Calculations on interstitial N next to a vacancy of Ni in Ni3Si (space group Pm-3m) with PBEsol (remark: not checked against measurements) yield a ΔEf relative to the most stable N site (Ni-rich limit set by E_f = 0 for a native defect) of 1.02 eV, a ΔEf relative to the most stable N site (Si-rich limit set by E_f = 0 for a native defect) of 0.42 eV and a relative formation energy of N (most stable site = 0) at chemical potentials midway between the two limits of 0.72 eV. With RPBE, we obtain for the N–vacancy complex (N_{i}–V_{Ta}) in Al3 Ta1 (space group I4/mmm, No. 139) (Strukturbericht D0_22) (remark: not checked against measurements) a ΔEf relative to the most stable N site (Al-rich limit set by E_f = 0 for a native defect) of 0.00 eV, a ΔEf relative to the most stable N site (Ta-rich limit set by E_f = 0 for a native defect) of 0.78 eV and a relative formation energy of N (most stable site = 0) at chemical potentials midway between the two limits of 0.00 eV. With RPBE, we obtain for the N–vacancy complex (N_{i}–V_{Al}) in Al3 Ti1 (space group I4/mmm, No. 139) (empty 2b Al site, TiAl3-type (D0_22) structure) (remark: not checked against measurements) a ΔEf relative to the most stable N site (Al-rich limit set by E_f = 0 for a native defect) of 1.47 eV, a ΔEf relative to the most stable N site (Ti-rich limit set by E_f = 0 for a native defect) of 0.87 eV and a relative formation energy of N (most stable site = 0) at chemical potentials midway between the two limits of 1.17 eV. With RPBE, we obtain for the N–vacancy complex (N_{i}–V_{Ru}) in Al1 Ru1 (space group Pm-3m, No. 221) (remark: not checked against measurements) a ΔEf relative to the most stable N site (Ru-rich limit set by E_f = 0 for a native defect) of 1.60 eV, a ΔEf relative to the most stable N site (Al-rich limit set by E_f = 0 for a native defect) of 0.56 eV and a relative formation energy of N (most stable site = 0) at chemical potentials midway between the two limits of 1.08 eV.